Calculated properties

Formula & Space group & Functional & Result & measured \\
\hline
Hf2SnSiO8 & Cmm2 & MACE-MPA-0 (machine-learned potential) & shear modulus (VRH average) 106.3 GPa; Young's modulus (Voigt–Reuss–Hill average) 271.8 GPa; Hill-averaged Poisson ratio 0.279; polycrystalline longitudinal sound velocity 6.713 km/s; aggregate shear-wave velocity VS 3.718 km/s; Debye characteristic temperature from elastic data 548.4 K & - \\
MgCd2SbClI2 & Pm & MACE-MPA-0 (machine-learned potential) & shear modulus (VRH average) 5.65 GPa; Young's modulus (Voigt–Reuss–Hill average) 14.62 GPa; Hill-averaged Poisson ratio 0.295; polycrystalline longitudinal sound velocity 2.204 km/s; aggregate shear-wave velocity VS 1.189 km/s; Debye characteristic temperature from elastic data 116.3 K & - \\
LuAlBr5Cl & P1 & rVV10 & shear modulus (VRH average) 8.92 GPa; Young's modulus (Voigt–Reuss–Hill average) 22.96 GPa; max. Γ phonon freq. (computed cell) 304.4 cm^-1; E_mix (ref. LuAlCl6 and LuAlBr6, both C2) 0.710 meV per atom; Hill-averaged Poisson ratio 0.288 & - \\
CsRbHOI & Cm & SevenNet-l3i5 (machine-learned potential) & shear modulus (VRH average) 4.13 GPa; Young's modulus (Voigt–Reuss–Hill average) 10.72 GPa; Hill-averaged Poisson ratio 0.298; polycrystalline longitudinal sound velocity 2.059 km/s; aggregate shear-wave velocity VS 1.104 km/s; Debye characteristic temperature from elastic data 111.7 K & - \\
Y2PtAg & P4/mmm & PET-OMat-S (machine-learned potential) & shear modulus (VRH average) 30.63 GPa; Young's modulus (Voigt–Reuss–Hill average) 81.58 GPa; second-order elastic constant C11 113.0 GPa; second-order elastic constant C12 68.49 GPa; second-order elastic constant C13 60.14 GPa; second-order elastic constant C33 122.8 GPa & - \\
Ra2YSbO6 & Fm-3m & BEEF-vdW & shear modulus (VRH average) 78.50 GPa; Young's modulus (Voigt–Reuss–Hill average) 194.3 GPa; Hill-averaged Poisson ratio 0.238; polycrystalline longitudinal sound velocity 5.374 km/s; aggregate shear-wave velocity VS 3.152 km/s & - \\
Mg6In2N & P4/mmm & hybrid DFT (HSE06) & shear modulus (VRH average) 30.75 GPa; Young's modulus (Voigt–Reuss–Hill average) 77.70 GPa; second-order elastic constant C11 85.20 GPa; second-order elastic constant C12 44.32 GPa; second-order elastic constant C13 39.12 GPa; second-order elastic constant C33 78.30 GPa & - \\
WC-type VN & P-6m2 & PET-OMAD-S (machine-learned potential) & shear modulus (VRH average) 258.0 GPa; Young's modulus (Voigt–Reuss–Hill average) 605.5 GPa; second-order elastic constant C11 615.0 GPa; second-order elastic constant C12 124.1 GPa; second-order elastic constant C13 126.2 GPa; second-order elastic constant C33 820.7 GPa & VN (NaCl type, Fm-3m): shear modulus = 142 GPa, Young's modulus = 357 GPa \\
MgZr2Sn & P4/mmm & PET-MAD-S 1.6 (machine-learned potential) & shear modulus (VRH average) 39.43 GPa; Young's modulus (Voigt–Reuss–Hill average) 102.6 GPa; second-order elastic constant C11 120.2 GPa; second-order elastic constant C12 70.53 GPa; second-order elastic constant C13 70.29 GPa; second-order elastic constant C33 111.2 GPa & - \\
Bi5SbWO12 & P1 & MACE-MPA-0 (machine-learned potential) & shear modulus (VRH average) 26.85 GPa; Young's modulus (Voigt–Reuss–Hill average) 71.10 GPa; max. Γ phonon freq. (computed cell) 763.2 cm^-1; E_mix (ref. Bi6WO12 and Sb6WO12, both R-3) -0.576 meV per atom; Hill-averaged Poisson ratio 0.324; polycrystalline longitudinal sound velocity 3.478 km/s & - \\
Pd2PtAg & P4/mmm & EAM (force field) & shear modulus (VRH average) 50.44 GPa; Young's modulus (Voigt–Reuss–Hill average) 137.2 GPa; second-order elastic constant C11 266.4 GPa; second-order elastic constant C12 107.8 GPa; second-order elastic constant C13 137.5 GPa; second-order elastic constant C33 187.3 GPa & - \\
AgAlTe2 & P-4m2 & PET-OMat-S (machine-learned potential) & shear modulus (VRH average) 15.77 GPa; Young's modulus (Voigt–Reuss–Hill average) 42.11 GPa; second-order elastic constant C11 69.22 GPa; second-order elastic constant C12 22.55 GPa; second-order elastic constant C13 35.44 GPa; second-order elastic constant C33 58.93 GPa & - \\